Computed values

At the r2SCAN+DMFT at 600 K with a fixed double counting level, Fe3Al2Ge [P63/mmc] shows a daylight transmittance of a metal's 10 nm film by DMFT of 27 %, a paramagnet's gap in DMFT's optics of 0.0 eV, a weight of the conductivity under 0.5 eV by DMFT, as a share of the bands' of 84 %, an absorption coefficient at 5000 nm by DMFT of 24.7 per μm, a reflectance at 5000 nm by DMFT of 82 % and a solar absorptance of a flat surface by DMFT of 44.8 %.
At the r²SCAN level, MgPd4Pt [Cmmm] shows a spin polarisation of the current, negative for the minority spin of 0.00 %, a lowest plasma frequency of any direction of 4.06 eV, a highest plasma frequency of any direction of 4.67 eV, a resistivity times mean free path of 10.4 10⁻¹⁶ Ω m², a resistivity times mean free path, along the best axis of 9.4 10⁻¹⁶ Ω m² and a resistivity times mean free path, along the worst axis of 12.5 10⁻¹⁶ Ω m².